Calculated properties

Sr2Pd2Cd [Immm], spin-orbit: if heavy
functional: phonons alone in r²SCAN, at 300 K
phonon contribution to the electrical resistivity at 300 K at the r2SCAN level, with any spin-orbit coupling (SOC) correction included: 11.60 μΩ-cm
electron mean free path λ at 300 K (r2SCAN, with any SOC correction): 14.4 nm

Ti2InN [P6_3/mmc], spin-orbit: if heavy
functional: phonons alone in r²SCAN, at 300 K
phonon contribution to the electrical resistivity at 300 K at the r2SCAN level, with any spin-orbit coupling (SOC) correction included: 33.76 μΩ-cm
electron mean free path λ at 300 K (r2SCAN, with any SOC correction): 6.5 nm

Zr8C4N [R-3m], spin-orbit: if heavy
functional: phonons alone in r²SCAN, at 300 K
phonon contribution to the electrical resistivity at 300 K at the r2SCAN level, with any spin-orbit coupling (SOC) correction included: 37.90 μΩ-cm
electron mean free path λ at 300 K (r2SCAN, with any SOC correction): 9.5 nm

ZrTa4N [I4/mmm], spin-orbit: if heavy
functional: the Boltzmann equation for a metal (on r²SCAN's electron-phonon coupling, with PBEsol's spin-orbit correction)
phonon contribution to the electrical resistivity at 300 K at the r2SCAN level, with any spin-orbit coupling (SOC) correction included: 25.64 μΩ-cm
phonon-limited resistivity at 300 K along the most conductive direction (r2SCAN, with any spin-orbit correction): 21.16 μΩ-cm
resistivity anisotropy ρ_max/ρ_min (r2SCAN, with any spin-orbit correction): 2.10
electron mean free path λ at 300 K (r2SCAN, with any SOC correction): 3.8 nm
electron Drude lifetime τ_D at T = 300 K from r2SCAN, with spin–orbit correction if any: 7.2 fs
r2SCAN resistivity of a square wire of width 8 nm at 300 K, including any spin-orbit correction: 29.4 μΩ-cm

Ta4Nb4W [I4/mmm], spin-orbit: if heavy
functional: the Boltzmann equation for a metal (on r²SCAN's electron-phonon coupling, with PBEsol's spin-orbit correction)
phonon contribution to the electrical resistivity at 300 K at the r2SCAN level, with any spin-orbit coupling (SOC) correction included: 25.47 μΩ-cm
ρ_ph(300 K) along the most conductive axis: 16.27 μΩ-cm
resistivity anisotropy ρ_max/ρ_min: 2.18
electron mean free path λ at 300 K (r2SCAN, with any SOC correction): 2.9 nm
electron Drude lifetime τ_D at T = 300 K from r2SCAN, with spin–orbit correction if any: 5.0 fs
r2SCAN resistivity of a square wire of width 8 nm at 300 K, including any spin-orbit correction: 20.7 μΩ-cm

Ca3AlGe3 [Imm2], spin-orbit: if heavy
functional: phonons alone in r²SCAN, at 300 K
phonon contribution to the electrical resistivity at 300 K at the r2SCAN level, with any spin-orbit coupling (SOC) correction included: 87.75 μΩ-cm
electron mean free path λ at 300 K (r2SCAN, with any SOC correction): 3.6 nm

hexagonal PtPb, spin-orbit: if heavy
functional: the Boltzmann equation for a metal (on r²SCAN's electron-phonon coupling, with PBEsol's spin-orbit correction)
phonon contribution to the electrical resistivity at 300 K at the r2SCAN level, with any spin-orbit coupling (SOC) correction included: 20.69 μΩ-cm
ρ_ph(300 K) along the most conductive axis: 16.98 μΩ-cm
resistivity anisotropy ρ_max/ρ_min: 2.16
electron mean free path λ at 300 K (r2SCAN, with any SOC correction): 5.8 nm
electron Drude lifetime τ_D at T = 300 K from r2SCAN, with spin–orbit correction if any: 5.9 fs
r2SCAN resistivity of a square wire of width 8 nm at 300 K, including any spin-orbit correction: 27.5 μΩ-cm

Ho3RuC4 [C2/m], spin-orbit: if heavy
functional: phonons alone in r²SCAN, at 300 K
phonon contribution to the electrical resistivity at 300 K at the r2SCAN level, with any spin-orbit coupling (SOC) correction included: 65.75 μΩ-cm
electron mean free path λ at 300 K (r2SCAN, with any SOC correction): 4.1 nm

Pd2Cu5Ga [P4/mmm], spin-orbit: if heavy
functional: phonons alone in r²SCAN, at 300 K
phonon contribution to the electrical resistivity at 300 K at the r2SCAN level, with any spin-orbit coupling (SOC) correction included: 6.71 μΩ-cm
electron mean free path λ at 300 K (r2SCAN, with any SOC correction): 24.0 nm

YSn2 [Cmcm], spin-orbit: if heavy
functional: the Boltzmann equation for a metal (on r²SCAN's electron-phonon coupling, with PBEsol's spin-orbit correction)
phonon contribution to the electrical resistivity at 300 K at the r2SCAN level, with any spin-orbit coupling (SOC) correction included: 22.32 μΩ-cm
ρ_ph(300 K) along the most conductive axis: 16.06 μΩ-cm
resistivity anisotropy ρ_max/ρ_min: 2.06
electron mean free path λ at 300 K (r2SCAN, with any SOC correction): 7.8 nm
electron Drude lifetime τ_D at T = 300 K from r2SCAN, with spin–orbit correction if any: 9.1 fs
r2SCAN resistivity of a square wire of width 8 nm at 300 K, including any spin-orbit correction: 30.4 μΩ-cm

Sc2Nb3Si3 [Cmcm], spin-orbit: if heavy
functional: phonons alone in r²SCAN, at 300 K
phonon contribution to the electrical resistivity at 300 K at the r2SCAN level, with any spin-orbit coupling (SOC) correction included: 75.91 μΩ-cm
electron mean free path λ at 300 K (r2SCAN, with any SOC correction): 3.7 nm

Sc5BSe4 [R-3m], spin-orbit: if heavy
functional: phonons alone in r²SCAN, at 300 K
phonon contribution to the electrical resistivity at 300 K at the r2SCAN level, with any spin-orbit coupling (SOC) correction included: 67.85 μΩ-cm
electron mean free path λ at 300 K (r2SCAN, with any SOC correction): 4.2 nm

Hf3C2N [P-3m1], spin-orbit: if heavy
functional: the Boltzmann equation for a metal (on r²SCAN's electron-phonon coupling, with PBEsol's spin-orbit correction)
phonon contribution to the electrical resistivity at 300 K at the r2SCAN level, with any spin-orbit coupling (SOC) correction included: 10.42 μΩ-cm
phonon-limited resistivity at 300 K along the most conductive direction (r2SCAN, with any spin-orbit correction): 8.92 μΩ-cm
resistivity anisotropy ρ_max/ρ_min (r2SCAN, with any spin-orbit correction): 1.76
electron mean free path λ at 300 K (r2SCAN, with any SOC correction): 16.0 nm
electron Drude lifetime τ_D at T = 300 K from r2SCAN, with spin–orbit correction if any: 15.8 fs
r2SCAN resistivity of a square wire of width 8 nm at 300 K, including any spin-orbit correction: 26.0 μΩ-cm

Ta4W3Ru [Im-3m], spin-orbit: if heavy
functional: the Boltzmann equation for a metal (on r²SCAN's electron-phonon coupling, with PBEsol's spin-orbit correction)
phonon contribution to the electrical resistivity at 300 K at the r2SCAN level, with any spin-orbit coupling (SOC) correction included: 6.30 μΩ-cm
ρ_ph(300 K) along the most conductive axis: 6.30 μΩ-cm
resistivity anisotropy ρ_max/ρ_min: 1.00
electron mean free path λ at 300 K (r2SCAN, with any SOC correction): 25.3 nm
electron Drude lifetime τ_D at T = 300 K from r2SCAN, with spin–orbit correction if any: 28.9 fs
r2SCAN resistivity of a square wire of width 8 nm at 300 K, including any spin-orbit correction: 25.9 μΩ-cm

Sc3TaN4 [P6_3/mmc], spin-orbit: if heavy
functional: the Boltzmann equation for a metal (on r²SCAN's electron-phonon coupling, with PBEsol's spin-orbit correction)
phonon contribution to the electrical resistivity at 300 K at the r2SCAN level, with any spin-orbit coupling (SOC) correction included: 27.53 μΩ-cm
phonon-limited resistivity at 300 K along the most conductive direction (r2SCAN, with any spin-orbit correction): 25.81 μΩ-cm
resistivity anisotropy ρ_max/ρ_min (r2SCAN, with any spin-orbit correction): 1.23
electron mean free path λ at 300 K (r2SCAN, with any SOC correction): 27.4 nm
electron Drude lifetime τ_D at T = 300 K from r2SCAN, with spin–orbit correction if any: 54.4 fs
r2SCAN resistivity of a square wire of width 8 nm at 300 K, including any spin-orbit correction: 90.5 μΩ-cm

Ta5Re3 [Im-3m], spin-orbit: if heavy
functional: the Boltzmann equation for a metal (on r²SCAN's electron-phonon coupling, with PBEsol's spin-orbit correction)
phonon contribution to the electrical resistivity at 300 K at the r2SCAN level, with any spin-orbit coupling (SOC) correction included: 7.43 μΩ-cm
phonon-limited resistivity at 300 K along the most conductive direction (r2SCAN, with any spin-orbit correction): 7.43 μΩ-cm
resistivity anisotropy ρ_max/ρ_min (r2SCAN, with any spin-orbit correction): 1.00
electron mean free path λ at 300 K (r2SCAN, with any SOC correction): 20.7 nm
Drude transport lifetime τ_tr at T = 300 K: 24.0 fs
r2SCAN resistivity of a square wire of width 8 nm at 300 K, including any spin-orbit correction: 27.4 μΩ-cm

TiTa2Mo [F-43m], spin-orbit: if heavy
functional: the Boltzmann equation for a metal (on r²SCAN's electron-phonon coupling, with PBEsol's spin-orbit correction)
phonon contribution to the electrical resistivity at 300 K at the r2SCAN level, with any spin-orbit coupling (SOC) correction included: 28.69 μΩ-cm
phonon-limited resistivity at 300 K along the most conductive direction (r2SCAN, with any spin-orbit correction): 28.69 μΩ-cm
resistivity anisotropy ρ_max/ρ_min (r2SCAN, with any spin-orbit correction): 1.00
electron mean free path λ at 300 K (r2SCAN, with any SOC correction): 1.8 nm
electron Drude lifetime τ_D at T = 300 K from r2SCAN, with spin–orbit correction if any: 3.1 fs
r2SCAN resistivity of a square wire of width 8 nm at 300 K, including any spin-orbit correction: 34.0 μΩ-cm

Ta2N (ditantalum nitride) [P-3m1], spin-orbit: if heavy
functional: the Boltzmann equation for a metal (on r²SCAN's electron-phonon coupling, with PBEsol's spin-orbit correction)
phonon contribution to the electrical resistivity at 300 K at the r2SCAN level, with any spin-orbit coupling (SOC) correction included: 19.30 μΩ-cm
phonon-limited resistivity at 300 K along the most conductive direction (r2SCAN, with any spin-orbit correction): 13.52 μΩ-cm
resistivity anisotropy ρ_max/ρ_min (r2SCAN, with any spin-orbit correction): 1.82
electron mean free path λ at 300 K (r2SCAN, with any SOC correction): 5.5 nm
electron Drude lifetime τ_D at T = 300 K from r2SCAN, with spin–orbit correction if any: 6.7 fs
r2SCAN resistivity of a square wire of width 8 nm at 300 K, including any spin-orbit correction: 22.5 μΩ-cm

LaGe (lanthanum monogermanide) [Cmcm], spin-orbit: if heavy
functional: phonons alone in r²SCAN, at 300 K
phonon contribution to the electrical resistivity at 300 K at the r2SCAN level, with any spin-orbit coupling (SOC) correction included: 73.13 μΩ-cm
electron mean free path λ at 300 K (r2SCAN, with any SOC correction): 3.0 nm

Sc2MgO [P6_3/mmc], spin-orbit: if heavy
functional: phonons alone in r²SCAN, at 300 K
phonon contribution to the electrical resistivity at 300 K at the r2SCAN level, with any spin-orbit coupling (SOC) correction included: 27.04 μΩ-cm
electron mean free path λ at 300 K (r2SCAN, with any SOC correction): 7.8 nm

HfZr [P-6m2], spin-orbit: if heavy
functional: the Boltzmann equation for a metal (on r²SCAN's electron-phonon coupling, with PBEsol's spin-orbit correction)
phonon contribution to the electrical resistivity at 300 K at the r2SCAN level, with any spin-orbit coupling (SOC) correction included: 41.02 μΩ-cm
phonon-limited resistivity at 300 K along the most conductive direction (r2SCAN, with any spin-orbit correction): 40.04 μΩ-cm
resistivity anisotropy ρ_max/ρ_min (r2SCAN, with any spin-orbit correction): 1.04
electron mean free path λ at 300 K (r2SCAN, with any SOC correction): 4.7 nm
Drude transport lifetime τ_tr at T = 300 K: 10.3 fs
r2SCAN resistivity of a square wire of width 8 nm at 300 K, including any spin-orbit correction: 61.0 μΩ-cm

La4GeTe3 [I4/mmm], spin-orbit: if heavy
functional: the Boltzmann equation for a metal (on r²SCAN's electron-phonon coupling, with PBEsol's spin-orbit correction)
phonon contribution to the electrical resistivity at 300 K at the r2SCAN level, with any spin-orbit coupling (SOC) correction included: 29.76 μΩ-cm
phonon-limited resistivity at 300 K along the most conductive direction (r2SCAN, with any spin-orbit correction): 27.61 μΩ-cm
resistivity anisotropy ρ_max/ρ_min (r2SCAN, with any spin-orbit correction): 1.28
electron mean free path λ at 300 K (r2SCAN, with any SOC correction): 8.1 nm
electron Drude lifetime τ_D at T = 300 K from r2SCAN, with spin–orbit correction if any: 13.0 fs
r2SCAN resistivity of a square wire of width 8 nm at 300 K, including any spin-orbit correction: 46.4 μΩ-cm

Mo (molybdenum), spin-orbit: if heavy
functional: phonons alone in r²SCAN, at 300 K
phonon contribution to the electrical resistivity at 300 K at the r2SCAN level, with any spin-orbit coupling (SOC) correction included: 5.47 μΩ-cm
electron mean free path λ at 300 K (r2SCAN, with any SOC correction): 13.1 nm

TaW7 [Im-3m], spin-orbit: if heavy
functional: the Boltzmann equation for a metal (on r²SCAN's electron-phonon coupling, with PBEsol's spin-orbit correction)
phonon contribution to the electrical resistivity at 300 K at the r2SCAN level, with any spin-orbit coupling (SOC) correction included: 5.12 μΩ-cm
phonon-limited resistivity at 300 K along the most conductive direction (r2SCAN, with any spin-orbit correction): 5.12 μΩ-cm
resistivity anisotropy ρ_max/ρ_min (r2SCAN, with any spin-orbit correction): 1.00
electron λ_mfp(300 K): 24.4 nm
electron Drude lifetime τ_D at T = 300 K from r2SCAN, with spin–orbit correction if any: 23.3 fs
r2SCAN resistivity of a square wire of width 8 nm at 300 K, including any spin-orbit correction: 23.3 μΩ-cm

Y4Mg3Sn [Im-3m], spin-orbit: if heavy
functional: the Boltzmann equation for a metal (on r²SCAN's electron-phonon coupling, with PBEsol's spin-orbit correction)
phonon contribution to the electrical resistivity at 300 K at the r2SCAN level, with any spin-orbit coupling (SOC) correction included: 30.01 μΩ-cm
phonon-limited resistivity at 300 K along the most conductive direction (r2SCAN, with any spin-orbit correction): 30.01 μΩ-cm
resistivity anisotropy ρ_max/ρ_min (r2SCAN, with any spin-orbit correction): 1.00
electron mean free path λ at 300 K (r2SCAN, with any SOC correction): 6.0 nm
electron Drude lifetime τ_D at T = 300 K from r2SCAN, with spin–orbit correction if any: 13.4 fs
r2SCAN resistivity of a square wire of width 8 nm at 300 K, including any spin-orbit correction: 50.1 μΩ-cm

Hf4GaGe [P4/mcc], spin-orbit: if heavy
functional: the Boltzmann equation for a metal (on r²SCAN's electron-phonon coupling, with PBEsol's spin-orbit correction)
phonon contribution to the electrical resistivity at 300 K at the r2SCAN level, with any spin-orbit coupling (SOC) correction included: 33.28 μΩ-cm
ρ_ph(300 K) along the most conductive axis: 21.15 μΩ-cm
resistivity anisotropy ρ_max/ρ_min: 2.21
electron mean free path λ at 300 K (r2SCAN, with any SOC correction): 5.6 nm
electron Drude lifetime τ_D at T = 300 K from r2SCAN, with spin–orbit correction if any: 12.0 fs
r2SCAN resistivity of a square wire of width 8 nm at 300 K, including any spin-orbit correction: 29.0 μΩ-cm

Zr2NbSi2 [P4/mbm], spin-orbit: if heavy
functional: phonons alone in r²SCAN, at 300 K
phonon contribution to the electrical resistivity at 300 K at the r2SCAN level, with any spin-orbit coupling (SOC) correction included: 14.49 μΩ-cm
electron mean free path λ at 300 K (r2SCAN, with any SOC correction): 13.9 nm

Ti2Nb5 [C2/m], spin-orbit: if heavy
functional: phonons alone in r²SCAN, at 300 K
phonon contribution to the electrical resistivity at 300 K at the r2SCAN level, with any spin-orbit coupling (SOC) correction included: 63.69 μΩ-cm
electron mean free path λ at 300 K (r2SCAN, with any SOC correction): 1.2 nm

LiZr3Te6 [P-31m], spin-orbit: if heavy
functional: the Boltzmann equation for a metal (on r²SCAN's electron-phonon coupling, with PBEsol's spin-orbit correction)
phonon contribution to the electrical resistivity at 300 K at the r2SCAN level, with any spin-orbit coupling (SOC) correction included: 82.18 μΩ-cm
ρ_ph(300 K) along the most conductive axis: 59.61 μΩ-cm
resistivity anisotropy ρ_max/ρ_min: 5.69
electron mean free path λ at 300 K (r2SCAN, with any SOC correction): 4.3 nm
electron Drude lifetime τ_D at T = 300 K from r2SCAN, with spin–orbit correction if any: 9.1 fs
r2SCAN resistivity of a square wire of width 8 nm at 300 K, including any spin-orbit correction: 82.2 μΩ-cm

Sc2BC2 [I4/mmm], spin-orbit: if heavy
functional: phonons alone in r²SCAN, at 300 K
phonon contribution to the electrical resistivity at 300 K at the r2SCAN level, with any spin-orbit coupling (SOC) correction included: 20.33 μΩ-cm
electron mean free path λ at 300 K (r2SCAN, with any SOC correction): 8.0 nm

Sc2AsS [I4_1/amd], spin-orbit: if heavy
functional: phonons alone in r²SCAN, at 300 K
phonon contribution to the electrical resistivity at 300 K at the r2SCAN level, with any spin-orbit coupling (SOC) correction included: 18.95 μΩ-cm
electron mean free path λ at 300 K (r2SCAN, with any SOC correction): 7.8 nm

LiMgIn [Cmcm], spin-orbit: if heavy
functional: phonons alone in r²SCAN, at 300 K
phonon contribution to the electrical resistivity at 300 K at the r2SCAN level, with any spin-orbit coupling (SOC) correction included: 11.98 μΩ-cm
electron mean free path λ at 300 K (r2SCAN, with any SOC correction): 11.4 nm